First-principles data

Q: What does at 0 K, r2SCAN give for KTaB2O6 in Pmn2_1?
A: The maximum clamped Pockels coefficient r^S is 1.69 pm/V, the max. n³r^S/ε (ε parallel to the field) is 0.79 pm/V and the maximum clamped electro-optic figure of merit n³r is 8.8 pm/V.

Q: What does DFT (r2SCAN) give for Sc4S3 in I-43d?
A: The formation enthalpy is -1.6 eV per atom.

Q: What does DFT (r2SCAN) give for the (410) NiIrP surface in Pnma (non-spin-polarized)?
A: The specific surface energy is 1.5 J m⁻².

Q: What does Boltzmann equation in r2SCAN+rVV10 give for RbLiZnS2 in I-4m2?
A: The fractional contribution of intermode tunnelling to κ_ph at T = 300 K from the phonon Boltzmann equation in r2SCAN is 1.96 %, the highest-to-lowest directional ratio of lattice thermal conductivity κ_l at 300 K obtained by solving the BTE with r2SCAN force constants is 1.88, the worst-direction phonon thermal conductivity k_ph at 300 K (Boltzmann transport, r2SCAN) is 2.18 W/(m K), the r2SCAN BTE mode-averaged phonon linewidth normalized by frequency at 300 K is 1.72 %, the κ_l,avg (300 K, phonon BTE, r2SCAN) is 3.46 W/(m K) and the direction-averaged lattice thermal conductivity κ_L for 50 nm grains at 300 K from dispersion-corrected r2SCAN is 2.1 W/(m K).